Calculated properties

| Formula | Symmetry | System | Method | Remark | Result |
|---|---|---|---|---|---|
| the gas-phase reaction Al(CH2CHCH2)(CH3)2 → Al(CH3) + CH3CH2CHCH2 | - | - | transition-state theory on PBE0-D3(BJ) with Lindemann falloff | the same calculation in ωB97M-V missed its lab check on main-group rates | log10 of the rate constant in s⁻¹ (300 °C, in 100 Pa of N2) -9.6 |
| amorphous In-Ga-Zn oxide (In:Ga:Zn = 2:1:1) | - | In atom (bonded to 6 O at 2.11 to 2.46 Å), defect-free, quenched sample 6 | r²SCAN with semicore states | such values missed their lab check, which had only other elements; a learned potential made the glass | quadrupole coupling C_Q of ¹¹⁵In 242 MHz |
| aqueous [TaO(C2H4NO2)(OH)3]⁻ ion | - | octahedral, singlet, ligand bound by 1 amine N and 1 carboxyl O; ligand, in any protonation state: glycinate | B3LYP-D4/C-PCM with 12 explicit outer waters | - | mean bond length from Ta to the ligand's carboxyl O 2.199 Å; mean bond length from Ta to the ligand's amine N 2.363 Å; mean bond length from Ta to oxo 1.811 Å; mean bond length from Ta to hydroxide 1.984 Å; number of hydrogen bonds donated to the outer waters 3; number of hydrogen bonds accepted from the outer waters 7 |
| reaction MoO2Cl2(g) + H2(g) → Mo(s) + O2(g) + 2 HCl(g) | - | - | ωB97M-V with measured sublimation enthalpies | this method missed its lab check | reaction enthalpy at 298 K 3.74 eV |
| amorphous phase of In-Ga-Zn-O with 1:3:2 cation stoichiometry | - | Zn atom (bonded to 4 O; 3.32 Å from the defect) at interstitial H (charge -1; as H on metal; nearest metals Zn at 1.7 Å, In at 1.8 Å, Ga at 2.8 Å, In at 3.2 Å and Zn at 3.2 Å) | DFT (r2SCAN) | such values missed their lab check; a learned potential made the glass; the structure isn't a minimum in HSE06; usually not the lowest form at this charge; the sign means little, as η is near 1 | quadrupole coupling C_Q of ⁶⁷Zn 24.0 MHz; field-gradient asymmetry η 0.95 |
| NH2/H-terminated AlN(10-10) (one NH2 on each surface Al, one H on each surface N) | - | band of the antisymmetric Hf-N stretch of N bonded to two C and Hf (mixed with the rock of CH3 bonded to N; one mode per cell) at the reacting site after the step N-H* + Hf(NMe2)4 → N-Hf(NMe2)3* + HNMe2, cell area 0.9 nm² | DFT (PBEsol) | not checked against measurements; the product may have lower forms; less sure, as it couples to atoms that were held | infrared intensity (per cell, field normal to the surface) 3.1 km/mol |
| HfO2(-111) (monoclinic, hydroxylated, 2.3 terminal OH nm⁻² + 2.3 bridging OH nm⁻²) | - | C atom (in C2F3O2; bonded to 2 O and C) of the adsorbed product of the step OH* + CF3COOH → O2CCF3* + H2O, coverage = 0.76/nm2 | PBEsol ΔSCF on r²SCAN+rVV10 geometries | not checked against measurements; the product may have lower forms; less sure, as electrons probably drifted into a level that the hole pulls down | core-level C 1s binding-energy shift (relative to C bonded to 2 O and C in gaseous CF3COOH) -2.25 eV |
| amorphous InZnO_x (In/Zn = 2/1) | - | Zn atom (neighbours O at 1.85, 1.86 and 1.92 Å; nearest metal Zn at 3.07 Å; 2.48 Å from the defect) at an O vacancy (charge +1; the missing O was bonded to 1 In and 3 Zn; nearest metals Zn at 1.9 Å, Zn at 2.4 Å, In at 2.4 Å, Zn at 2.5 Å and In at 3.3 Å) | LAK on r²SCAN geometries | not checked against measurements; a learned potential made the glass; the isotropic part lacks core polarization; this form is never the stable one in HSE06 | isotropic ⁶⁷Zn hyperfine coupling 13.5 MHz; principal ⁶⁷Zn hyperfine value (smallest in size) 8.5 MHz; principal ⁶⁷Zn hyperfine value (middle in size) 9.3 MHz; principal ⁶⁷Zn hyperfine value (largest in size) 22.7 MHz |
| monoclinic ordered In0.125Al0.875N | Cm | Zn_{In} center, ordered alloy | DD-RSH-CAM | a charge may not be stable; a lower state may be missing; this method missed its lab check on levels | emission width at 300 K (electron capture at charge 0) 0.60 eV |
| clean cobalt (0001) surface | - | reaction [C5H14NSi]* + MoO2Cl2 → Cl* + [C5H14NSi]MoO2Cl* at a full inhibitor layer of (dimethylamino)trimethylsilane (bound by SiMe3(NMe2) → SiC5H14N* + ½ H2; 2.0 per nm²), 1.47 nm² periodic slab, gas held at 10 Pa | transition-state theory on optB88-vdW//r²SCAN+rVV10 | not checked against measurements; an upper limit; with estimated vibrations | log10 of the reaction probability per collision (400 °C) 0.0 |
| amorphous phase of In-Ga-Zn-O with 1:3:6 cation stoichiometry | - | O atom (bonded to 4 Zn; 2.27 Å from the defect) at interstitial H (charge -1; as a hydroxyl; nearest metals Ga at 2.3 Å, Zn at 2.4 Å, Zn at 2.5 Å, Zn at 2.6 Å and Zn at 2.6 Å) | DFT (r2SCAN) | not checked against measurements; a learned potential made the glass; metals trap two of the electrons, and in HSE06 such forms are almost never as stable as charge +1; includes a lasting rearrangement of the glass; without the cell's charged background, about 0.2 eV higher per unit of positive charge; with the core hole its sign may differ | initial-state O 1s binding-energy shift (relative to its element's mean in the defect-free film) -0.44 eV; initial-state O 1s binding-energy shift (relative to the same atom without the defect) -0.49 eV |
| NbReSi | P-62m | r2SCAN structure | LAK | - | product ρλ of resistivity and mean free path (constant mean free path, along a) 28.6 ×10⁻¹⁶ Ω m²; product ρλ of resistivity and mean free path (constant mean free path, along c) 11.1 ×10⁻¹⁶ Ω m²; product ρλ of resistivity and mean free path (constant mean free path, from the conductivity's mean over directions) 18.7 ×10⁻¹⁶ Ω m² |
| hexagonal elemental thallium | P63/mmc | - | PBEsol + Boltzmann transport with electron-phonon scattering | the same calculation in r2SCAN missed its lab check on Hall coefficients for a constant mean free path | ordinary weak-field Hall coefficient at 295 K (negative if electron-like) (field along a) -1.28 ×10⁻¹⁰ m³/C; ordinary weak-field Hall coefficient at 295 K (negative if electron-like) (field along c) -0.681 ×10⁻¹⁰ m³/C; ordinary weak-field Hall coefficient at 295 K (negative if electron-like) (averaged over directions) -1.08 ×10⁻¹⁰ m³/C; phonon-limited Hall mobility at 295 K (from the means over directions) 7.3 cm²/(V s) |
| dissociative electron ionisation of an isolated GaHI2 molecule into GaHI⁺, atomic iodine and 2 outgoing electrons | - | - | ωB97M-V//ωB97X-D3(BJ) | not checked against measurements | thermochemical threshold energy at 0 K 10.12 eV |
| gas-phase reaction Sc(NHMe)3 → ScH(NHMe)2 + HN=CH2 | - | - | ωB97M-V//PBE0-D3(BJ) | not checked against measurements | reaction enthalpy at 298 K 205.0 kJ/mol; Gibbs energy of reaction at 298 K and 1 bar 159 kJ/mol; Gibbs energy of reaction at 500 K and 1 bar 126 kJ/mol; Gibbs energy of reaction at 700 K and 1 bar 93 kJ/mol |
| amorphous GaZnO_x (Ga/Zn = 2/1) | - | O atom (of a hydroxyl; neighbours Ga at 1.85 Å (which has 4 O), Ga at 1.97 Å (4 O); H at 0.984 Å; 0.98 Å from the defect) at interstitial H (charge -1; as a hydroxyl; nearest metals Ga at 2.5 Å, Ga at 2.5 Å, Zn at 2.9 Å, Ga at 3.0 Å and Ga at 3.2 Å) | LAK on r²SCAN geometries | such values missed their lab check; a learned potential made the glass; metals trap two of the electrons, and in HSE06 such forms are almost never as stable as charge +1; includes a lasting rearrangement of the glass | quadrupole coupling C_Q of ¹⁷O 6.57 MHz; field-gradient asymmetry η 0.86 |
| abstraction Hf(CH3O)4(g) + H(g) → Hf(CH3O)3(HCHO)(g) + H2(g) | - | - | PBE0-D3(BJ)//ωB97X-D3(BJ) | the same calculation in ωB97M-V missed its lab check on transition metals' reaction enthalpies | reaction enthalpy at 298 K -37.2 kJ/mol |
| gas-phase dissociative electron attachment e⁻ + EtCp → C7H8⁻ (SMILES CCC1=CC=C[C]1) + H | - | parent molecule: ethylcyclopentadienyl radical | B2GP-PLYP-D3(BJ)//ωB97X-D3(BJ) | not checked against measurements | thermochemical threshold energy at 0 K 3.11 eV |
| thermal (plasma-free) ALD of Ir on Ir(111), IrCl(CO)3 + (CH3)2NNH2 chemistry | - | doses: 10 Pa for 2 s then 100 Pa for 10 s, with 5 s purges | a mean-field microkinetic model on r²SCAN+rVV10//rev-vdW-DF2 (worse than guessing on published processes) | this model missed its lab check; the model has no sink for the precursor's carbon, so any that stays limits growth; self-limited growth, with solid C favoured | net Ir growth per cycle (200 °C) 2.7 atoms/nm² |
| cubic copper | Fm-3m | (111) cleavage through a layer of substitutional Au on Cu sites, 4.52 Au atoms/nm² (1 per 4 primitive surface cells), charge-neutral supercell, cleaved between atomic layers 2.06 Å apart | DFT (r2SCAN) | - | traction (at a rigid opening of 0.25 Å) 16.8 GPa; traction (at a rigid opening of 0.45 Å) 19.5 GPa; traction (at a rigid opening of 0.65 Å) 18.5 GPa; traction (at a rigid opening of 0.9 Å) 15.5 GPa; traction (at a rigid opening of 1.4 Å) 9.10 GPa; traction (at a rigid opening of 2.2 Å) 3.49 GPa |
| cubic Al1 Zr3 | Pm-3m | v_{Zr} center | DFT (r2SCAN) | not checked against measurements | migration volume -0.3 Å³; Vineyard attempt frequency 35 THz; magnitude of the saddle's imaginary frequency 2.0 THz |
| clean Si(001)-2×1, calculated in a cell of four dimers | - | neutral Sn atom on Si's site, 1.18 nm² surface cell | r²SCAN+rVV10 | - | mean length of the Sn atom's bonds to the host (in the sixth atomic layer) 2.53 Å; mean length of the Sn atom's bonds to the host (in the ninth atomic layer) 2.53 Å |
| H2 adsorbed on Cl-terminated Si(100)-(2×1) with one Cl per dimer atom | - | associative (non-dissociative) adsorption at 0.85 nm⁻² | r²SCAN+rVV10 | not checked against measurements | adsorption energy (negative if bound) -0.04 eV |
| bare anatase TiO2(101) | - | ligand transfer O* + SF4 → O-SF3* + F*, which hands F to a top Ti atom (originally bonded to 5 O), 1.55 nm² surface cell | HSE06-D3(BJ)//r²SCAN+rVV10 | not checked against measurements | reaction energy (from the separated reactants to the product) -1.01 eV; reaction energy (from the separated reactants to the product, at the best site found) -1.13 eV |